Ti2HfSiC4 (P3m1)
functional: r²SCAN+D3(BJ)-ATM
V/N: 12.9 Å3/atom

Ta2VN3 (P-62c)
functional: DFT (PBEsol)
V/N: 10.5 Å3/atom

CrHfSi2C4 (P3m1), keeping the HfMoSi2C4 lattice
functional: r2SCAN meta-GGA
lowest optical phonon frequency at Γ (imaginary shown as negative): 54.98 cm-1

Au3Sr2Ge (R-3m)
functional: r2SCAN meta-GGA
calculated bandgap: 0.00 eV

AlPd2TiSr (I-4m2)
functional: DFT (PBEsol)
C33: 123.4 GPa
C44: 25.44 GPa
directionally averaged bare plasma frequency: 2.864 eV
in-plane Drude plasma frequency: 3.196 eV
bare c-axis plasma frequency ωp,c: 2.042 eV
direction-averaged ρλ: 14.19 10⁻¹⁶ Ω m²

OsCs2O2Br4 (C2/m)
functional: DFT (PBEsol)
remark: without LO-TO splitting
highest-frequency Γ mode without LO–TO splitting: 935 cm-1

BaSe2O6 (R3)
functional: HSE06+D3(BJ)
formation enthalpy: -1.12 eV per atom

Ga2NP (P3m1), under biaxial strain of -1.2% in the (10-10) plane
functional: DFT (PBEsol)
remark: doubtful
room-temperature resistivity: 47.1 micro-ohm cm

Sr2Ru4Si3Ge (Amm2), at 2.5 GPa
functional: HSE06 hybrid DFT
calculated bandgap: 0.00 eV

FrNa2AsS4 (I-42m), +2.25% biaxial strain in the (100) plane
functional: PET-MAD-S 1.6 (machine-learned potential)
ΔE vs. the undeformed cell: 2.951 meV/atom
average in-plane stress (tensile positive): 0.713 GPa

GaCoFeTi (F-43m)
functional: vdW-DF3-opt2
V/N: 11.9 Å3/atom

CsBiS2 (R3m)
functional: HSE06 hybrid DFT
electron effective mass: 0.25 m0

AlGeSe (R-3m)
functional: rev-vdW-DF2
V/N: 24.6 Å3/atom

Zn3Mg3Se4Te2 (P3m1)
functional: DFT-LDA
hole conductivity effective mass (directional harmonic mean): 0.274 m0

AuRb2Cs2I3 (Cmmm)
functional: optB88-vdW
remark: doubtful: it includes the strain energy of another functional's geometry
formation enthalpy: -1.48 eV per atom

Al5AsSb4 (R3m)
functional: r2SCAN meta-GGA
electron effective mass: 0.15 m0

AgInSn (R-3m)
functional: BEEF-vdW
calculated bandgap: 0.00 eV

BiFe2SbO8 (Immm), under uniaxial strain of +0.8% in the [100] direction
functional: r²SCAN+rVV10
calculated bandgap: 0.56 eV

Pb5S4Te (R-3m)
functional: DFT (PBEsol)
K0: 56 GPa

GdCo2IrPt2 (Imma)
functional: HISS
remark: doubtful
energy relative to the composition-weighted average of GdIr3Pt2 and GdCo3Pt2 in their P6/mmm forms: -10.88 meV/atom

Mo3TaC2N2 (P3m1)
functional: rev-vdW-DF2
remark: doubtful: it includes the strain energy of another functional's geometry
formation enthalpy: -0.44 eV per atom

WTi2 (I4/mmm)
functional: HSE06 hybrid DFT
V/N: 16.7 Å3/atom

Ag2BeIBr3 (Cm)
functional: GFN1-xTB (tight binding)
hole conductivity effective mass (directional harmonic mean): 1.376 m0
G_VRH: 5.12 GPa
polycrystalline Young's modulus (Hill): 14.07 GPa
maximum zone-centre phonon frequency ω_max of the modelled cell: 533.6 cm-1
energy relative to the composition-weighted average of BeAg2I4 and BeAg2Br4 in their I-42m forms: -4.356 meV/atom
Poisson's ratio (Voigt–Reuss–Hill average): 0.374

ZrCa6Se8 (Fm-3m), under biaxial strain of -0.75% in the (001) plane
functional: DFT (PBEsol)
ΔE vs. the undeformed cell: 1.072 meV/atom
average in-plane stress (tensile positive): -0.887 GPa

Hf2SiGeO8 (I-4m2)
functional: mBEEF
V/N: 11.1 Å3/atom

Hf3TaO (Pm-3m), +4.5% uniaxial strain along [110], other dimensions held
functional: PET-OMat-S (machine-learned potential)
remark: without LO-TO splitting
highest-frequency Γ mode without LO–TO splitting: 448 cm-1

L21 SnCo2Fe
functional: PET-OMat-S (machine-learned potential)
formation enthalpy: -0.02 eV per atom

Zn3AgMg2 (R-3m)
functional: HSEsol
V/N: 16.6 Å3/atom

Co3Cu2Ge (Cmmm)
functional: DFT-LDA
mean density of states in a window of roughly ±0.2 eV centred on EF: 1.285 states/eV per atom
DOS spin polarization near EF: -61.73 %
largest local magnetic moment (spin contribution): 0.869 Bohr magnetons

SrAuZn2Sn (Imm2)
functional: r2SCAN meta-GGA
room-temperature resistivity: 23.9 micro-ohm cm

Sn3S5Te (P3m1), on the lattice of Zr3S5Te
functional: revTPSS
mean density of states in a window of roughly ±0.2 eV centred on EF: 0.164 states/eV per atom

Pb3HgSeTe3 (Amm2)
functional: GFN1-xTB (tight binding)
remark: doubtful: it relaxed to a cell whose proportions differ from the given one's by over 8%
V/N: 28.5 Å3/atom